Calculated properties

[r2SCAN with spin–orbit coupling] wurtz-stannite AgCd₂GaS₄: intrinsic a-axis conductivity normalised by the relaxation time τ at 900 K = 0.00037 ×10¹⁸ per Ω m s, intrinsic electrical conductivity in the b direction divided by the relaxation time at 900 K = 0.00039 ×10¹⁸ per Ω m s, ratio of c-axis electrical conductivity to relaxation time at 900 K without doping = 0.00042 ×10¹⁸ per Ω m s
[HSE06 with spin–orbit coupling] Ag3SnP7 in P21/m, holes: Seebeck coefficient (1e+18 cm⁻³ doping, 900 K) = 625 uV/K, Seebeck coefficient (1e+19 cm⁻³ doping, 900 K) = 478 uV/K, Seebeck coefficient (1e+20 cm⁻³ doping, 900 K) = 285 uV/K, Seebeck coefficient (1e+21 cm⁻³ doping, 900 K) = 117 uV/K